Calculated properties

Crystal & Case & Theory & Remark & Quadrupole coupling C_Q of ¹⁷O [MHz] & Field-gradient asymmetry η \\
\hline
amorphous In-Ga oxide (In:Ga = 3:1) & O atom (bonded to 2 In and 1 Ga at 1.93 to 2.07 Å), defect-free, quenched sample 5 & r2SCAN & such values missed their lab check; a learned potential made the glass & 3.64 & 0.17 \\